ωB97M-V//ωB97X-D3(BJ) run on gaseous CO2, name: carbon dioxide (remark: not checked against measurements; the ion is at best metastable) finished: adiabatic EA = -0.52 eV, vertical detachment energy of the anion = 1.12 eV